Calculated properties

Compound; Symmetry; System; Theory; Remark; Result
α-cristobalite SiO2 (101) with silanol number αOH = 4.9 nm⁻² (single silanols); -; "N atom (in C7H15N2, which has no bond to the surface; bonded to H and 2 C; donating an H bond to O; one of 2 alike) of reacted N,N'-dimethyl-2,4-pentanediimine (enamine) (turned into C7H15N2 (with H from the slab, with no bond to the surface)), 0.61 nm⁻² coverage"; HSE06 ΔSCF on r²SCAN+rVV10 geometries; "not checked against measurements; other products may be lower"; core-level N 1s binding-energy shift (relative to N bonded to H and 2 C in gaseous Hnacnac) 0.80 eV
Si3N4/Si(001) interface; -; "N atom (bonded to 3 Si at 1.78 to 1.84 Å; 2.4 Å from the defect's centre; 2.5 Å into the amorphous Si3N4 from the interface) at an N vacancy (charge -1; 3.3 Å into the amorphous Si3N4 from the interface) in a stack"; r²SCAN ΔSCF on HSE06 geometries; "atoms' shifts narrowly missed their lab check; one small model of the interface"; N 1s core-level shift with respect to the mean binding energy in the interior of a-Si3N4 without the defect -0.54 eV
Mo(110), with half a layer of O in threefold hollows (2×1); -; N atom (bonded to 2 C and Hf) of intact adsorbed HfCp(NMe2)3, coverage 0.89 per nm²; r²SCAN ΔSCF on r²SCAN+rVV10 geometries; "not checked against measurements; at best metastable, as a reacted form is lower; the hole is probably overscreened in this small cell"; "work-function-corrected N 1s BE shift (adsorbate-free surface Φ added) relative to N coordinated to 2 C and one Hf in tris(dimethylamino)cyclopentadienylhafnium vapor 0.20 eV; final-state (screening) part of the N 1s shift (relative to N bonded to 2 C and Hf in gaseous HfCp(NMe2)3, after adding the adsorbate-free surface's work function) -1.47 eV"
clean CoSi2(111) surface with Si–Co–Si trilayer termination; -; N atom (bonded to H, and to 3 Si of the surface) of intact adsorbed NH, 0.91 nm⁻² coverage; RPBE ΔSCF on r²SCAN+rVV10 geometries; "not checked against measurements; a bond of the surface opens"; N 1s binding energy shift relative to N bonded to 3 H in gas-phase NH3, with the work function of the adsorbate-free surface added -2.30 eV
0.25 ML O(hcp)/Ru(0001)-(2×2); -; "N atom (in N2; bonded to N) of reacted N2O (split into N2 (on Ru) and O (on Ru)), 0.99 nm⁻² coverage"; RPBE ΔSCF on r²SCAN+rVV10 geometries; "not checked against measurements; other products may be lower"; N 1s core-level shift (CLS) in binding energy from N bonded to N in the free N2O molecule, after addition of the adsorbate-free work function -4.53 eV
β-Si3N4(10-10) (4.5 NH2/nm², 4.5 NH/nm²); -; "N atom (in C6H18HfN3; bonded to 2 C and Hf; one of 3 alike) of the adsorbed product of the step N-H* + Hf(NMe2)4 → N-Hf(NMe2)3* + HNMe2, 0.76 nm⁻² coverage"; HSE06 ΔSCF on r²SCAN+rVV10 geometries; "not checked against measurements; the product may have lower forms"; N 1s XPS peak shift in binding energy, with N bonded to 2 C and one Hf in vapor-phase Hf(NMe2)4 set to zero -1.46 eV
a-HfO2 functionalized with OH at 6.7 groups/nm²; -; "N atom (bonded to 2 C and Sn; accepting an H bond from O) of intact adsorbed Sn(NMe2)4, 0.84 nm⁻² coverage"; r²SCAN ΔSCF on r²SCAN+rVV10 geometries; "not checked against measurements; one small patch, and a learned potential made the glass; at best metastable, as a reacted form is lower; a bond of the surface opens"; "shift in N 1s binding energy from that of N bonded to 2 C and Sn in tetrakis(dimethylamido)tin(IV) vapour -0.20 eV; initial-state term of the nitrogen 1s core-level shift (CLS), taking nitrogen bonded to 2 C and Sn in an isolated Sn[N(CH₃)₂]₄ molecule as zero 0.73 eV; final-state (screening) part of the N 1s shift (relative to N bonded to 2 C and Sn in gaseous Sn(NMe2)4) -0.93 eV"
clean Ir(111) surface; -; "N atom (in C2H6N; bonded to 2 C, and to Ir of the surface) of reacted ZrCp(NMe2)3 (split into C9H17N2Zr (on Ir) and C2H6N (on Ir)), 0.98 nm⁻² coverage"; r²SCAN ΔSCF on r²SCAN+rVV10 geometries; "not checked against measurements; other products may be lower"; "shift in nitrogen 1s binding energy from that of nitrogen bonded to 2 C and Zr in gaseous cyclopentadienyl tris(dimethylamino)zirconium, after addition of the adsorbate-free surface's work function 0.49 eV; initial-state part of the N 1s shift (relative to N bonded to 2 C and Zr in gaseous ZrCp(NMe2)3, after adding the adsorbate-free surface's work function) 3.44 eV; final-state (screening) part of the N 1s shift (relative to N bonded to 2 C and Zr in gaseous ZrCp(NMe2)3, after adding the adsorbate-free surface's work function) -2.95 eV"
Si3N4 on polar Al0.25Ga0.75N surfaces; -; "N atom (bonded to 1 H at 1.02 Å, 1 Al at 1.92 Å and 2 Ga at 1.94 to 1.97 Å; 3.5 Å from the defect's centre; 0.8 Å into the Al0.25Ga0.75N from the interface at the N face (000-1) of Al0.25Ga0.75N) at an N vacancy (charge +3; 2.3 Å into the amorphous Si3N4 from the interface at the N face (000-1) of Al0.25Ga0.75N) in a stack"; HSE06 ΔSCF; "atoms' shifts narrowly missed their lab check; one small model of the interface; includes a wider rearrangement of the stack"; N 1s chemical shift relative to the same atom in the absence of the defect 0.78 eV
clean AlN(10-10) surface; -; "N atom (in C6H18HfN3; bonded to 2 C and Hf, and to Al of the surface; one of 2 alike) of the adsorbed product of the step Hf(NMe2)4 → Hf(NMe2)3* + NMe2*, 1.08 nm⁻² coverage"; PBEsol ΔSCF on r²SCAN+rVV10 geometries; "not checked against measurements; the product may have lower forms"; N 1s XPS peak shift in binding energy, with N bonded to 2 C and one Hf in vapor-phase Hf(NMe2)4 set to zero 0.66 eV
hexagonal gallium nitride; -; Sn–vacancy defect pair (SnGa–VGa), charge -2, atom: N with 3 Ga at 1.84 to 1.85 Å, 2.1 Å from the defect; PBEsol ΔSCF on r²SCAN geometries; such values missed their lab check; N 1s binding energy shift with respect to the pristine bulk -2.16 eV
Si(100)-(2×1), with one Cl on each dimer atom; -; "N atom (bonded to 3 C; one of 2 alike) of intact adsorbed 1,3-dimethylimidazol-2-ylidene, coverage 0.85 per nm²"; r²SCAN ΔSCF on r²SCAN+rVV10 geometries; "not checked against measurements; a bond of the surface opens; less sure, as electrons probably drifted into a level that the hole pulls down"; "core-level N 1s binding-energy shift (relative to N bonded to 3 C in gaseous IMe) 1.01 eV; final-state (screening) part of the N 1s shift (relative to N bonded to 3 C in gaseous IMe) -1.88 eV"
SiO2/Si3N4 interface; -; "N atom (bonded to 4 Si at 1.74 to 2.02 Å; 2.4 Å from the defect's centre; 6.1 Å into the amorphous Si3N4 from the interface) at an N vacancy (charge -3; 4.6 Å into the amorphous Si3N4 from the interface) in a stack"; PBEsol ΔSCF on HSE06 geometries; "atoms' shifts narrowly missed their lab check; one small model of the interface; atoms move off their sites"; "N 1s core-level shift with respect to the mean binding energy in the interior of a-Si3N4 without the defect -1.72 eV; initial-state N 1s CLS vs. the mean line of the defect-free a-Si3N4 interior -1.56 eV; core-hole screening part of the nitrogen 1s XPS peak shift from the mean position inside the defect-free amorphous Si3N4 layer -0.16 eV"
clean NiAl(110) surface; -; N atom (bonded to H and 2 C, and to Al of the surface) of intact adsorbed HNEt2, 1.08 nm⁻² coverage; r²SCAN ΔSCF on r²SCAN+rVV10 geometries; not checked against measurements; "core-level N 1s binding-energy shift (relative to N bonded to H and 2 C in gaseous HNEt2, after adding the adsorbate-free surface's work function) 0.36 eV; initial-state part of the N 1s shift (relative to N bonded to H and 2 C in gaseous HNEt2, after adding the adsorbate-free surface's work function) 2.94 eV; final-state (screening) part of the N 1s shift (relative to N bonded to H and 2 C in gaseous HNEt2, after adding the adsorbate-free surface's work function) -2.58 eV"
h-BN; P63/mmc; N on B's site, at the measured lattice, charge 0, atom: N with 3 N at 1.48 Å, part of the defect; r²SCAN ΔSCF; such values missed their lab check; "N 1s binding energy shift with respect to the pristine bulk 3.60 eV; initial-state component of the nitrogen 1s XPS chemical shift, referenced to the defect-free host 3.87 eV; core-hole screening component of the nitrogen 1s XPS chemical shift vs. the defect-free crystal -0.27 eV"
clean α-Al2O3(0001) slab; -; N atom (bonded to 2 C and Zr) of intact adsorbed Zr(NEtMe)4, 0.73 nm⁻² coverage; HSE06 ΔSCF on r²SCAN+rVV10 geometries; not checked against measurements; N 1s BE shift (ref. N bonded to 2 C and Zr in TEMAZ gas) 0.05 eV
clean m-ZrO2(-111); -; "N atom (in C2H6N; bonded to 2 C, and to Zr of the surface) of reacted Zr(NMe2)4 (split into C6H18N3Zr (on O and Zr) and C2H6N (on Zr)), 0.75 nm⁻² coverage"; PBEsol ΔSCF on r²SCAN+rVV10 geometries; "not checked against measurements; other products may be lower"; change in N 1s binding energy from that of N bonded to 2 C and Zr in tetrakis(dimethylamino)zirconium vapour -0.62 eV
InGaZnO4; P2/m; F on O's site next to N on O's site, Ga and Zn ordered in rows, charge 0, on the O site with 2 Ga at 1.88 to 2.15 Å and 2 Zn at 1.97 Å and the O site with 2 Ga at 1.89 to 1.90 Å and 2 Zn at 1.99 to 2.34 Å, atom: N with 2 Ga at 1.86 to 1.90 Å and 2 Zn at 1.96 to 2.02 Å, part of the defect; HSE06 ΔSCF on r²SCAN geometries; such values missed their lab check; N 1s core-level binding energy shift relative to substitutional N on the O site in charge state -1 0.75 eV
Si3N4 on polar GaN surfaces; -; "N atom (bonded to 2 Si at 1.69 Å with an angle of 131°; 4.8 Å from the defect's centre; 1.6 Å into the amorphous Si3N4 from the interface at the N face (000-1) of GaN) at an N vacancy (charge -1; 5.5 Å into the amorphous Si3N4 from the interface at the Ga face (0001) of GaN) in a stack"; PBEsol ΔSCF on HSE06 geometries; "atoms' shifts narrowly missed their lab check; one small model of the interface; includes a wider rearrangement of the stack; atoms move off their sites; a bond of the stack has broken"; "N 1s chemical shift relative to the same atom in the absence of the defect -0.13 eV; initial-state contribution to the N 1s core-level shift relative to the same atom without the defect -0.13 eV; contribution of final-state screening to the nitrogen 1s XPS shift compared with the same atom without the defect 0.00 eV"
TiN(111) covered by 2/3 ML O + 1/3 ML OH, both on the N sites that continue the bulk lattice; -; "N atom (in C6H19N2Si, which has no bond to the surface; bonded to 2 C and Si) of reacted SiMe2(NMe2)2 (turned into C6H19N2Si (with H from the slab, with no bond to the surface)), 1.08 nm⁻² coverage"; PBEsol ΔSCF on r²SCAN+rVV10 geometries; "not checked against measurements; an idealized termination; other products may be lower; the hole is probably overscreened in this small cell; a charge-transfer final state, so the main line may lie higher"; ΔBE(N 1s) vs. N bonded to 2 C and Si in Me2Si(NMe2)2(g) after adding Φ of the adsorbate-free surface 0.50 eV
Si4O5N2/Si(001) interface; -; "N atom (bonded to 4 Si at 1.78 to 1.89 Å; 1.9 Å from the defect's centre; 0.5 Å into the amorphous Si4O5N2 from the interface) at a Si dangling bond (backed by two N and one O) (charge +1; 1.4 Å into the amorphous Si4O5N2 from the interface) in a stack"; r²SCAN ΔSCF on HSE06 geometries; "atoms' shifts narrowly missed their lab check; one small model of the interface"; N 1s core-level shift with respect to the mean binding energy in the interior of a-Si4O5N2 without the defect 1.07 eV
TiN(001)/m-HfO2(010)/TiN(001) stack with 3.7 extra O atoms per nm²; -; "N atom (bonded to 4 Ti at 1.98 to 2.19 Å and 1 La at 2.50 Å; bonded to the added La; in the electrode's outer plane) at La on Ti's site (0.5 Å outside the electrode's outer plane) in a stack"; PBEsol ΔSCF on r²SCAN geometries; "atoms' shifts narrowly missed their lab check; one small model of the interface"; "N 1s chemical shift relative to the same atom in the absence of the defect -0.50 eV; initial-state contribution to the N 1s core-level shift relative to the same atom without the defect -0.51 eV; contribution of final-state screening to the nitrogen 1s XPS shift compared with the same atom without the defect 0.01 eV"
clean RuAl(110) surface; -; N atom (bonded to 2 H and C, and to Ru of the surface) of intact adsorbed aniline, 1.00 nm⁻² coverage; RPBE ΔSCF on r²SCAN+rVV10 geometries; not checked against measurements; core-level N 1s binding-energy shift (relative to N bonded to 2 H and C in gaseous aniline, after adding the adsorbate-free surface's work function) -0.21 eV
Al2O3 on GaN(0001); -; "N atom (bonded to 4 Ga at 1.94 to 1.96 Å; 6.2 Å into the GaN from the interface at the N face (000-1) of GaN) in a stack"; HSE06 ΔSCF; "atoms' shifts narrowly missed their lab check; one small model of the interface; the glass has partly ordered"; N 1s binding energy shift relative to the average inside the GaN layer 0.00 eV